Relaxed structures from a DFT study of interstitial H at the As core of the 90° Shockley partial in AlAs (F-43m)

They can include metastable forms and reference structures, such as a clean host or a free molecule. Learned potentials proposed many of the starting structures, and made any amorphous part.

The defect in the dipole's cell (Al288As288H, net moment 1 μB), relaxed in r2SCAN:
577
Lattice="19.6482 -19.728 0.0167 22.0094 19.728 -0.0284 0 0 16.0645" pbc="T T T"
As 20.439 -16.858 0.023
Al 22.734 -16.028 0.022
As 15.68 -13.566 0.021
As 22.629 -13.568 0.011
Al 18.003 -12.742 0.018
As 10.989 -10.279 0.027
As 17.975 -10.275 0.01
Al 20.297 -9.456 0.004
Al 29.497 -6.26 0.007
Al 8.618 -6.129 0.019
As 8.536 -3.662 0.02
As 36.241 -3.738 0.042
Al 3.819 -2.867 0.018
As 38.212 -0.424 -0.004
Al 1.115 0.414 0.027
As 35.471 2.824 0.027
Al 37.789 3.693 0.007
As 30.658 6.093 0.028
As 16.739 6.193 -0.005
As 23.636 6.171 -0.009
Al 19.043 7.005 -0.009
Al 25.97 6.983 -0.003
Al 32.995 6.954 0.014
As 26.003 9.449 -0.002
As 19.06 9.457 0
Al 14.456 10.237 0.016
Al 21.364 10.285 -0.007
Al 28.332 10.273 0.011
As 21.322 12.743 -0.005
As 28.307 12.744 -0.002
Al 16.701 13.54 0.011
Al 23.63 13.566 -0.008
As 23.519 16.024 -0.014
Al 18.862 16.85 -0.001
Al 31.832 -3.097 0.142
As 3.458 -0.419 0.082
Al 7.998 0.428 0.056
Al 35.85 0.351 0.095
Al 30.653 3.6 0.075
As 14.422 12.68 0.054
Al 14.075 0.636 0.156
As 31.806 -0.649 0.27
Al 11.524 0.641 1.528
As 12.249 -3.602 1.87
Al 24.363 0.424 1.925
As 10.965 2.979 1.933
As 16.981 -16.852 2.033
Al 19.288 -16.022 2.031
As 19.175 -13.562 2.023
As 26.066 -13.522 1.991
Al 14.479 -12.772 2.031
Al 21.483 -12.741 2.018
As 14.475 -10.286 2.019
As 21.447 -10.281 2.01
As 28.338 -10.272 1.99
Al 16.81 -9.456 2.019
Al 23.752 -9.453 2.007
Al 30.654 -9.512 2
Al 9.827 -9.416 2.037
As 30.645 -7.082 1.998
As 16.853 -6.983 2.019
As 23.778 -6.996 2.002
As 9.837 -6.919 2.026
Al 19.191 -6.166 2.009
Al 26.087 -6.19 1.996
Al 12.187 -6.09 1.959
As 5.041 -3.671 2.033
As 19.325 -3.701 2.01
As 26.18 -3.729 1.989
Al 21.666 -2.864 1.993
Al 28.484 -2.924 1.998
Al 14.677 -2.849 1.979
As 28.797 -0.463 1.978
As 34.623 -0.458 2.027
As 22.006 -0.412 1.976
Al 17.498 0.423 2.002
Al 39.338 0.418 1.996
As 4.235 2.868 2.008
As 17.751 2.875 1.997
As 24.694 2.873 1.978
Al 34.227 3.561 2.045
Al 20.065 3.71 1.993
Al 27.07 3.666 1.985
Al 6.49 3.762 1.973
Al 13.24 3.819 1.998
As 27.144 6.139 1.998
As 34.154 6.068 2.016
As 13.295 6.244 1.999
As 20.172 6.168 1.999
Al 29.494 6.942 2.039
Al 8.711 7.019 1.956
Al 15.606 7.002 2.007
Al 22.486 7.001 1.998
As 15.61 9.442 2.018
As 29.515 9.433 2.018
As 22.521 9.462 2.002
Al 17.905 10.271 2.007
Al 24.84 10.288 2.003
As 17.862 12.722 2.01
As 24.813 12.754 2.002
Al 20.154 13.557 2.003
Al 27.135 13.59 2.007
As 20.038 16.011 1.996
Al 22.326 16.848 1.992
As 22.014 19.302 1.996
Al 32.928 -6.248 2.09
Al 7.365 -2.795 2.062
Al 35.142 -2.831 2.058
As 15.178 -0.421 2.053
Al 4.664 0.424 2.06
As 31.792 2.748 2.123
As 32.907 -3.807 2.188
As 7.061 -0.341 2.177
Al 31.137 0.361 2.389
As 11.809 -0.416 3.741
Al 11.182 -2.802 3.939
Al 27.668 0.413 3.913
Al 35.896 0.38 3.887
As 20.447 -16.855 4.037
Al 22.745 -16.027 4.036
As 15.689 -13.564 4.033
As 22.632 -13.57 4.025
Al 18.01 -12.741 4.029
Al 24.926 -12.741 4.016
As 10.99 -10.285 4.039
As 17.981 -10.277 4.023
As 24.884 -10.29 4.012
Al 20.301 -9.458 4.018
Al 27.186 -9.492 4.001
Al 13.315 -9.415 4.019
As 27.183 -7.054 4.003
As 20.338 -6.996 4.013
As 13.335 -6.922 3.999
Al 29.499 -6.334 4.004
Al 22.653 -6.165 4.008
Al 15.692 -6.13 4.022
Al 8.681 -6.025 4.039
As 29.494 -3.918 3.98
As 15.792 -3.656 4.028
As 22.776 -3.705 4.002
As 36.285 -3.747 4.033
As 8.708 -3.504 4.045
Al 3.798 -2.875 4.032
Al 18.177 -2.859 4.011
Al 25.094 -2.882 3.994
As 3.467 -0.421 4.023
As 18.529 -0.41 4.049
As 25.368 -0.426 3.976
As 38.25 -0.419 4.009
Al 1.14 0.419 4.013
Al 20.886 0.425 4.001
As 28.212 2.834 4.021
As 35.491 2.839 4.036
As 14.328 2.88 3.976
As 21.198 2.876 3.997
As 7.563 3.015 4.007
Al 16.63 3.703 4.007
Al 23.535 3.71 3.987
Al 37.805 3.701 4.009
Al 9.852 3.804 3.986
As 9.858 6.242 3.959
As 16.722 6.157 4.011
As 23.646 6.174 3.999
Al 32.996 6.947 4.022
Al 12.156 7.03 4.006
Al 19.027 6.985 4.007
Al 25.979 6.996 4
As 19.052 9.44 4.01
As 12.152 9.462 4.006
As 26.022 9.469 4.007
Al 14.463 10.235 4.028
Al 21.356 10.275 4.01
Al 28.355 10.309 4.017
As 21.316 12.732 4.01
As 28.359 12.799 4.01
Al 16.72 13.534 4.022
Al 23.622 13.559 4.008
As 23.504 16.016 4.002
Al 18.895 16.854 4.01
Al 14.087 0.421 4.072
Al 30.64 3.592 4.118
As 30.654 6.085 4.068
As 14.443 12.671 4.056
Al 31.715 -3.043 4.203
Al 8.042 0.618 4.284
As 31.226 -0.629 4.74
Al 10.352 0.615 5.412
As 28.905 -0.618 5.752
As 34.888 -0.461 5.942
As 10.986 2.942 5.948
Al 19.289 -16.024 6.048
As 19.173 -13.563 6.04
As 26.063 -13.522 6.039
Al 14.517 -12.73 6.038
Al 21.483 -12.744 6.035
As 14.492 -10.257 6.024
As 21.445 -10.283 6.028
As 28.339 -10.27 6.01
Al 23.75 -9.456 6.018
Al 30.649 -9.493 6.032
Al 9.829 -9.415 6.044
Al 16.824 -9.444 6.027
As 30.645 -7.057 6.033
As 16.863 -6.979 6.018
As 23.774 -7.002 6.016
As 9.839 -6.919 6.043
Al 19.197 -6.163 6.018
Al 26.085 -6.209 6.012
Al 12.185 -6.076 6.026
As 26.163 -3.758 6.005
As 5.01 -3.707 6.032
As 19.327 -3.703 6.01
As 12.246 -3.584 6.029
Al 28.478 -3.034 5.977
Al 21.664 -2.865 6.008
Al 35.149 -2.924 6.032
Al 7.319 -2.816 6.04
As 21.997 -0.415 6.006
Al 24.316 0.444 5.987
Al 39.377 0.427 6
As 4.218 2.873 6.036
As 17.746 2.868 6.013
As 24.671 2.889 6.004
Al 13.268 3.746 5.993
Al 20.062 3.702 6.005
Al 27.031 3.708 5.998
Al 34.303 3.685 6.048
Al 6.484 3.758 6.042
As 13.293 6.191 5.997
As 20.171 6.163 6.013
As 27.13 6.17 6.017
As 34.202 6.154 6.031
Al 8.712 7.015 5.981
Al 15.595 6.989 6.02
Al 22.486 6.993 6.009
Al 29.48 6.971 6.048
As 15.608 9.433 6.033
As 22.517 9.453 6.016
As 29.511 9.453 6.03
Al 17.908 10.255 6.019
Al 24.836 10.275 6.015
As 17.874 12.703 6.019
As 24.801 12.736 6.015
Al 20.162 13.554 6.021
Al 27.12 13.564 6.013
As 20.053 16.012 6.017
Al 22.34 16.853 6.017
As 22.067 19.315 6.016
As 16.976 -16.85 6.051
Al 32.948 -6.281 6.083
As 32.922 -3.845 6.147
Al 14.656 -2.802 6.059
As 6.756 -0.415 6.112
Al 4.482 0.412 6.077
Al 17.372 0.423 6.065
As 31.963 2.82 6.146
As 14.991 -0.354 6.19
Al 32.652 0.441 6.428
As 10.218 -0.413 7.691
Al 10.833 -2.795 7.942
As 25.533 -0.413 7.924
Al 27.922 0.422 7.857
Al 35.979 0.389 7.931
As 22.636 -13.561 8.044
Al 18.009 -12.737 8.049
Al 24.921 -12.699 8.034
As 17.978 -10.271 8.04
As 24.897 -10.25 8.028
Al 20.3 -9.452 8.036
Al 27.207 -9.451 8.017
Al 13.323 -9.437 8.036
As 13.364 -6.961 8.011
As 20.336 -6.987 8.03
As 27.228 -6.999 8.021
Al 15.713 -6.155 8.029
Al 22.656 -6.159 8.024
Al 29.54 -6.214 8.035
As 29.609 -3.75 8.023
As 36.282 -3.789 8.03
As 15.845 -3.696 8.022
As 22.784 -3.694 8.016
Al 18.203 -2.871 8.024
Al 25.109 -2.862 8
As 18.573 -0.427 8.014
As 38.292 -0.432 8.015
Al 20.887 0.43 8.003
As 7.629 2.877 8.017
As 21.193 2.881 8.017
As 28.241 2.861 7.979
As 14.409 3.018 8.014
Al 23.525 3.718 8.012
Al 37.809 3.704 8.037
Al 9.877 3.774 7.958
Al 16.691 3.768 8.023
As 9.854 6.215 7.98
As 16.756 6.207 8.026
As 23.634 6.176 8.023
Al 12.159 6.993 8.005
Al 19.053 7.014 8.024
Al 25.966 6.989 8.028
Al 32.993 6.963 8.037
As 12.156 9.428 8.009
As 19.066 9.463 8.031
As 25.999 9.452 8.03
Al 14.458 10.227 8.044
Al 21.369 10.285 8.027
Al 28.328 10.272 8.039
As 21.326 12.742 8.03
As 28.299 12.739 8.029
Al 16.723 13.495 8.026
Al 23.634 13.564 8.028
As 23.521 16.021 8.027
Al 18.893 16.831 8.025
As 20.443 -16.855 8.061
Al 22.736 -16.023 8.057
As 15.684 -13.56 8.052
As 10.989 -10.273 8.057
Al 8.609 -6.134 8.053
As 8.518 -3.676 8.056
Al 3.82 -2.87 8.056
As 3.468 -0.421 8.129
Al 1.136 0.418 8.083
Al 7.929 0.402 8.082
As 35.486 2.828 8.057
Al 30.645 3.626 8.094
As 30.653 6.111 8.056
As 14.432 12.669 8.081
Al 31.932 -3.02 8.215
Al 13.973 0.622 8.28
As 32.492 -0.615 8.723
Al 11.649 0.613 9.388
As 34.767 -0.611 9.822
As 12.257 -3.583 9.891
As 28.812 -0.474 9.909
Al 24.363 0.43 9.946
As 26.065 -13.527 10.024
As 14.475 -10.285 10.05
As 21.45 -10.278 10.042
As 28.335 -10.274 10.021
Al 16.811 -9.455 10.05
Al 30.65 -9.522 10.028
Al 23.755 -9.448 10.038
As 30.641 -7.092 10.029
As 16.853 -6.983 10.049
As 23.783 -6.991 10.03
Al 19.19 -6.164 10.04
Al 26.093 -6.184 10.023
Al 12.19 -6.071 9.987
As 19.324 -3.699 10.039
As 26.186 -3.722 10.01
Al 21.664 -2.86 10.021
Al 28.495 -2.935 10.014
Al 14.696 -2.823 10.011
As 22.012 -0.408 10.003
Al 17.543 0.416 10.049
Al 39.337 0.429 10.04
As 4.23 2.866 10.044
As 10.97 2.937 9.953
As 17.769 2.875 10.03
As 24.692 2.879 10.009
Al 20.072 3.715 10.031
Al 27.063 3.679 10.013
Al 6.487 3.754 10.001
Al 13.233 3.806 9.994
As 27.141 6.149 10.029
As 34.15 6.077 10.04
As 13.298 6.237 10.028
As 20.177 6.173 10.035
Al 8.71 7.016 9.984
Al 15.606 6.997 10.034
Al 22.489 7.003 10.034
As 15.614 9.436 10.048
As 29.515 9.445 10.048
As 22.521 9.464 10.039
Al 17.908 10.264 10.042
Al 24.84 10.288 10.04
As 17.866 12.715 10.05
As 24.811 12.751 10.04
Al 20.158 13.551 10.04
Al 27.133 13.586 10.042
As 20.041 16.007 10.038
Al 22.329 16.848 10.033
As 22.012 19.304 10.047
As 16.986 -16.846 10.068
Al 19.297 -16.018 10.068
As 19.176 -13.559 10.056
Al 14.479 -12.77 10.06
Al 21.485 -12.739 10.051
Al 9.829 -9.409 10.068
As 9.841 -6.914 10.057
Al 32.934 -6.313 10.13
As 5.036 -3.678 10.071
Al 35.152 -3.042 10.054
Al 7.358 -2.801 10.098
As 15.274 -0.427 10.079
Al 4.657 0.422 10.112
As 31.762 2.78 10.15
Al 34.203 3.576 10.055
Al 29.489 6.959 10.067
As 7.037 -0.35 10.226
As 32.894 -3.882 10.251
Al 31.05 0.407 10.408
As 11.8 -0.395 11.696
Al 27.687 0.416 11.878
Al 24.925 -12.744 12.047
As 24.881 -10.293 12.043
Al 20.298 -9.46 12.049
Al 27.183 -9.496 12.032
Al 13.316 -9.412 12.05
As 27.177 -7.057 12.032
As 20.336 -6.997 12.043
As 13.337 -6.919 12.025
Al 29.494 -6.345 12.035
Al 22.652 -6.164 12.036
As 29.481 -3.929 12.004
As 22.775 -3.704 12.027
Al 18.184 -2.858 12.045
Al 25.094 -2.879 12.015
Al 11.197 -2.77 11.957
As 25.384 -0.422 11.989
As 38.125 -0.425 11.984
Al 14.087 0.402 12.033
Al 20.918 0.425 12.045
Al 35.746 0.408 11.983
As 28.212 2.837 12.041
As 14.326 2.87 11.986
As 21.206 2.878 12.035
As 7.566 3.006 12.033
Al 16.624 3.699 12.024
Al 23.54 3.711 12.025
Al 37.797 3.692 12.038
Al 9.856 3.797 11.971
As 9.857 6.236 11.986
As 16.722 6.155 12.041
As 23.649 6.174 12.036
Al 12.153 7.024 12.026
Al 19.025 6.986 12.041
Al 25.983 6.995 12.039
As 12.148 9.455 12.036
As 26.024 9.468 12.043
Al 21.355 10.275 12.047
As 28.363 12.8 12.043
Al 23.621 13.559 12.045
As 23.502 16.017 12.043
Al 18.875 16.849 12.037
As 20.45 -16.856 12.076
Al 22.748 -16.028 12.072
As 15.678 -13.571 12.064
As 22.63 -13.572 12.059
Al 18.003 -12.746 12.061
As 10.991 -10.281 12.069
As 17.977 -10.281 12.054
Al 15.696 -6.132 12.054
Al 8.685 -6.02 12.069
As 36.271 -3.761 12.096
As 15.801 -3.662 12.058
As 8.719 -3.501 12.073
Al 3.797 -2.876 12.069
As 3.467 -0.421 12.081
As 18.576 -0.414 12.093
Al 1.133 0.418 12.068
As 35.454 2.854 12.051
Al 30.626 3.631 12.146
As 30.647 6.112 12.097
Al 32.994 6.953 12.054
As 19.049 9.443 12.051
Al 14.465 10.209 12.063
Al 28.356 10.311 12.052
As 14.447 12.638 12.099
As 21.313 12.734 12.05
Al 16.717 13.512 12.066
Al 31.696 -3.05 12.237
Al 8.056 0.61 12.31
As 31.159 -0.63 12.681
Al 10.388 0.631 13.384
As 28.85 -0.631 13.749
As 28.334 -10.278 14.042
Al 23.743 -9.463 14.048
As 23.762 -7.009 14.046
Al 26.072 -6.219 14.041
As 26.139 -3.766 14.031
As 19.333 -3.705 14.044
As 12.248 -3.589 14.049
Al 28.454 -3.058 14.004
Al 21.672 -2.868 14.041
As 34.836 -0.459 14.044
As 22.023 -0.419 14.049
Al 24.346 0.437 14.023
Al 39.272 0.413 14.027
As 17.735 2.87 14.042
As 24.679 2.884 14.039
As 10.975 2.956 13.959
Al 20.059 3.701 14.039
Al 27.04 3.691 14.037
Al 13.251 3.752 13.978
As 13.291 6.194 14.023
As 20.169 6.161 14.046
Al 8.713 7.009 14.005
Al 15.595 6.986 14.048
Al 22.486 6.991 14.043
As 24.805 12.737 14.049
Al 27.125 13.566 14.046
Al 22.321 16.858 14.049
As 21.994 19.315 14.035
As 16.958 -16.855 14.079
Al 19.277 -16.032 14.079
As 19.164 -13.57 14.073
As 26.064 -13.526 14.07
Al 21.475 -12.75 14.067
Al 14.515 -12.73 14.074
As 14.491 -10.257 14.055
As 21.438 -10.289 14.06
Al 30.644 -9.503 14.062
Al 9.83 -9.417 14.078
Al 16.824 -9.446 14.061
As 30.63 -7.071 14.068
As 16.865 -6.981 14.051
As 9.841 -6.921 14.073
Al 32.935 -6.304 14.112
Al 19.199 -6.166 14.052
Al 12.188 -6.081 14.053
As 5.018 -3.704 14.065
Al 35.109 -2.925 14.092
Al 7.331 -2.821 14.065
Al 14.658 -2.827 14.086
Al 4.515 0.413 14.122
Al 17.397 0.424 14.083
As 31.947 2.848 14.149
As 4.228 2.871 14.07
Al 34.286 3.692 14.096
Al 6.493 3.756 14.064
As 27.135 6.158 14.052
As 34.2 6.159 14.063
Al 29.481 6.97 14.092
As 15.607 9.428 14.074
As 22.518 9.452 14.05
As 29.512 9.453 14.067
Al 17.903 10.263 14.06
Al 24.838 10.274 14.05
As 17.862 12.715 14.075
Al 20.151 13.563 14.056
As 20.031 16.024 14.053
As 32.896 -3.874 14.166
As 6.806 -0.413 14.169
As 15.001 -0.371 14.168
Al 32.585 0.459 14.318
H 30.404 -0.609 15.731
As 10.361 -0.388 15.721
Al 27.93 0.392 15.94
Al 27.192 -9.475 16.05
As 13.364 -6.964 16.043
Al 25.107 -2.871 16.042
Al 10.863 -2.811 15.977
As 25.538 -0.426 15.973
Al 20.889 0.424 16.038
As 28.25 2.837 16.019
As 21.19 2.876 16.049
As 14.353 3.032 16.042
Al 23.527 3.712 16.046
Al 9.88 3.789 15.969
As 9.857 6.224 16.013
Al 12.161 6.997 16.033
As 12.156 9.432 16.043
Al 24.914 -12.708 16.063
As 24.883 -10.264 16.06
Al 13.323 -9.441 16.069
As 20.334 -6.992 16.065
As 27.193 -7.031 16.053
Al 15.713 -6.16 16.063
Al 22.653 -6.165 16.059
As 29.528 -3.821 16.059
As 15.845 -3.697 16.058
As 22.783 -3.701 16.052
Al 18.208 -2.877 16.057
As 18.561 -0.43 16.051
As 7.639 2.888 16.052
Al 16.676 3.752 16.052
